Computed values

ωB97X-D3(BJ) gives gas-phase abstraction from TiF$_4$ by SiH$_3$ to form TiF$_3$ and SiH$_3$F a Hirshfeld partial charge on the Ti atom of the first product of 0.78 e, a length of the new silicon–fluorine bond in the second reaction product of 1.61 angstrom, a BO_Mayer(Si–F) of the new bond in product 2 of 1.06 and a Hirshfeld charge of the silicon atom in the second product of 0.43 e.

rev-vdW-DF2 predicts that the reaction Ru(chd)(CO)3* → Ru(CO)3* + chd* on Ru(0001) precovered with 7.5 H per nm² (1.59 nm² cell, chd: 1,3-cyclohexadiene) (remark: DFT didn't follow the whole path) has a Ru-C bond length in the transition state (breaking bond) of 2.60 angstrom, a ν‡ (magnitude of the imaginary frequency, fixed slab) of 71 cm-1, a net Bader charge of the adsorbate at the transition state of -0.84 e and a ZPE(TS) − ZPE(reactant state) of -0.14 eV.

PBEsol gives w-GaN:Dy with Dy at 16.7% of cation sites (no applied stress, one quasirandom Ga$_{40}$Dy$_8$N$_{48}$ supercell, lowest-energy route found for polarity inversion of 48 f.u., path unconstrained) (remark: not checked against measurements) a polarization switching barrier of 87.4 meV per formula unit.

HSE06//r2SCAN+rVV10 predicts that the removal of one surface atom as SiCl(g) on HCl adsorbed on clean Si(100)-p(2×2) with tilted dimers, 0.8 molecules nm⁻² (cell area 1.18 nm²) (remark: not checked against measurements; an upper bound) has an E$_{rem}$, lowest value among the sites found, any ligands sourced from the surface of 6.25 eV.

r2SCAN on HSE06 geometries gives interstitial N next to interstitial N in 4H-SiC in P63mc (4H polytype, charge -1, spin 1/2, about C1 symmetry, nucleus: Si with 4 C at 1.85 to 1.90 Å, 2.52 Å from the atom with the most spin) (remark: this charge is never the stable one; the isotropic part lacks core polarization) an isotropic part of the ²⁹Si hyperfine tensor of -135 MHz and a silicon-29 dipolar hyperfine coupling constant (A∥ − A$_{iso}$)/2 of -11.7 MHz.

HSE06-D3(BJ)//r2SCAN+rVV10 predicts that the reaction O-InMe2* + H2O + H2O → O-InMe(OH)* + CH4 + H2O (co-reactant's ligand exchange; following O-H* + InMe3 → O-InMe2* + CH4; the grafted In is bonded to one O and one OH of the surface) on α-cristobalite SiO2(101) with 4.9 single silanols per nm² (1.63 nm² cell) (remark: r2SCAN+rVV10 missed its lab check on barriers) has an E$_a$ from the adsorbed state of 1.22 eV, a transition state energy with respect to the isolated reactants of -0.08 eV, an E$_a$,rev (from adsorbed products) of 1.83 eV and an overall energy barrier including desorption (largest rise from any state to a later one) of 1.22 eV.

PBE0-D3(BJ)//ωB97X-D3(BJ) gives ZrCl$_3$(NH$_2$)(g) dissociating to ZrCl$_3$(g) and NH$_2$(g) (remark: not checked against measurements) an energy required to break the bond at T = 0 K of 4.16 eV.

LC-ωPBE-D3(BJ)/SMD//B3LYP-D4 predicts that aqueous Si-O scission with H$_2$O$_2$ as the etching species (no O-O cleavage, Si(OSiH$_3$)$_2$F-OSiH$_3$ cluster for SiO$_2$) (associative attack at 1 molar etchant, with 3 more water molecules included explicitly) (remark: this method missed its lab check; in ωB97M-V/SMD it lies below a neighboring minimum, so is no barrier from that side) has a ΔG at 25 °C from the separated reactants to the first transition state (Si–O bond formation with hydrogen transfer) of 54.6 kJ/mol.